Computed values

| Formula | Space group | Case | Method | Remark | Result |
|---|---|---|---|---|---|
| bond scission of adsorbed CHC(C)OH that gives CHC(C)O* and H* on copper (111) | - | - | rev-vdW-DF2 | not checked against measurements | ΔEr (each adsorbed species calculated separately) 0.75 eV |
| amorphous Ga-Zn-O with Ga:Zn = 5:1 | - | 14 non-hydroxyl O atoms (those within 4 Å of the defect) at interstitial H (charge +1; as a hydroxyl; nearest metals Ga at 2.5 Å, Zn at 2.6 Å, Ga at 2.8 Å, Ga at 3.4 Å and Zn at 3.5 Å) | r²SCAN | not checked against measurements; a learned potential made the glass; includes a lasting rearrangement of the glass; without the cell's charged background, about 0.2 eV higher per unit of positive charge | average O 1s XPS binding-energy shift (initial-state approximation, referenced to the same atoms without the defect) 0.04 eV |
| reactant complex of the gas-phase abstraction Ru(CH2CHCHCH2)(PhEt) + CH3 → Ru(cyclo[C(CH2CH2)CHCHCHCHCH])(CH2CHCHCH2) + CH4 | - | doublet; PhEt: ethylbenzene | ωB97X-D3(BJ) | - | C-H internuclear distance for the bond broken in going from reactants to products 1.10 Å; carbon-hydrogen bond order from Mayer analysis for the bond that the reaction breaks 0.97; C-H bond distance (bond that forms during the reaction) 3.43 Å; bond order (Mayer) of the C–H bond formed on going from reactants to products 0.00 |
| aqueous cleavage of the Si-N bond of SiH(NH2)2-NHSiH3 (a cluster model of hydrogen-rich nitride or polysilazane) by F⁻ | - | associative pathway, 3 additional explicit waters, etchant concentration 1 mol/L | PBE0-D3(BJ)/SMD//B3LYP-D4 | this method missed its lab check | Gibbs free energy of the product complex relative to the separated reactants at 25 °C 3.8 kJ/mol |
| gaseous ZnCl2(AsH3) | - | name: (arsine)dichlorozinc | ωB97X-D3(BJ) | - | centre-to-ligand Zn–Cl distance 2.133 Å; interatomic distance d(Zn-As) 2.576 Å; θ_min(As–Zn–Cl) 102 deg; maximum bond angle θ(As-Zn-Cl) 108 deg; chlorine–zinc–chlorine angle 150 deg |
| gaseous ZrCl3(NEt2) | - | name: trichloro(diethylamido)zirconium | B2GP-PLYP-D3(BJ)//ωB97X-D3(BJ) | not checked against measurements | VIE 9.09 eV; adiabatic ionization energy 8.39 eV; vertical EA 0.25 eV; electron affinity (adiabatic) 0.94 eV; negative-ion vertical detachment energy 1.46 eV |
| gaseous In(OiPr) | - | - | ωB97M-V//PBE0-D3(BJ) | - | ground-state multiplicity 1 |
| InGaZnO4 | P2/m | Se(O), Ga and Zn ordered in rows, charge +4, on the O site with 1 Ga at 1.94 Å and 3 In at 2.21 to 2.23 Å, atom: O with 1 Se at 1.78 Å, 1 Zn at 2.11 Å and 2 In at 2.32 to 2.40 Å, 1.8 Å from the defect | r²SCAN | - | ground-state Bader charge of O -1.12 e; defect-induced change in the Bader charge on oxygen 0.16 e |
| cleavage of the Si(SiCl3)Cl–Cl bond in gas-phase Si(SiCl3)Cl2 | - | - | PBE0-D3(BJ)//ωB97X-D3(BJ) | not checked against measurements | energy required to break the bond at T = 0 K 3.61 eV |
| reaction chd* → cyclo[CH2CHCHCHCHCH]* + H* on Ru(0001) precovered with 1.9 (EtCp) per nm² | - | 1.59 nm² cell, chd: 1,3-cyclohexadiene | harmonic transition-state theory on optB88-vdW//rev-vdW-DF2 | the same calculation in rev-vdW-DF2 missed its lab check on clean surfaces' barriers; any barrier to entering the layer is left out; may be too fast, as any rise to the separated fragments isn't counted | log10 of the reactive uptake coefficient at 300 °C, excluding site blocking by the layer 0.0 |
| A15 Mo3Ga | Pm-3n | r2SCAN structure | r²SCAN | - | average carrier speed at the Fermi level 5.11 ×10⁵ m/s |
| zinc-blende InAs | F-43m | Fe on In's site, neutral, 5 unpaired electrons, 1e20 defects/cm³ | r2SCAN + T-matrix and Boltzmann transport | this method missed its lab check; leaves out scattering by the defect's spin or reorientation; the host's gap nearly or wholly closes in this functional | lattice thermal conductivity κL at 300 K in the mass-only approximation for defect scattering 21.0 W/mK; κL (300 K, defect IFC perturbation only) 20.7 W/mK |
| TiOsP | P-62m | r2SCAN-optimized geometry | r²SCAN | - | ρλ along the a axis at constant λ 27.5 ×10⁻¹⁶ Ω m²; product of bulk resistivity and electron mean free path for current along c, with constant mean free path 8.01 ×10⁻¹⁶ Ω m²; ρ×λ figure of merit (constant mean free path, from the isotropic average of the conductivity tensor) 15.2 ×10⁻¹⁶ Ω m² |
| amorphous In-Ga-O with In:Ga = 1:1 | - | O atom (bonded to 1 In and 2 Ga; 3.95 Å from the defect) at interstitial H (charge +1; as a hydroxyl; nearest metals Ga at 2.4 Å, In at 2.7 Å, In at 2.8 Å, Ga at 3.1 Å and Ga at 3.3 Å) | r²SCAN | such values missed their lab check; a learned potential made the glass | ¹⁷O quadrupolar coupling constant C_Q 3.97 MHz; electric-field-gradient (EFG) asymmetry η 0.34 |
| reaction CO* → C* + O* on Al/Ni-terminated NiAl(110) precovered with 8.5 CO per nm² | - | slab cell with a surface area of 0.94 nm² | harmonic transition-state theory on r2SCAN+rVV10//rev-vdW-DF2 | the same calculation in rev-vdW-DF2 missed its lab check on clean surfaces' barriers; the barrier may be too high, as the path starts above the reactants' lowest state; the saddle has no imaginary mode on a rigid slab; the surface itself rearranges; the saddle is mainly another motion than the bond's breaking | log10 kf(200 °C) in s⁻¹ -8.7; log10 kf(300 °C) in s⁻¹ -5.2; log10 kf(400 °C) in s⁻¹ -2.7; log10 of the reactive uptake coefficient at 300 °C, excluding site blocking by the layer -17.8 |
| antipolar orthorhombic Pbca ZrO2 with a silicon cation fraction of 6.25% | - | coherent with the (111) plane of the polar phase at +2% biaxial strain, in its own most stable orientation, one SQS supercell (Zr30Si2O64) | HSE06 on r2SCAN+rVV10 geometries | not checked against measurements | theoretical band-gap energy (counting any defect levels) 5.04 eV |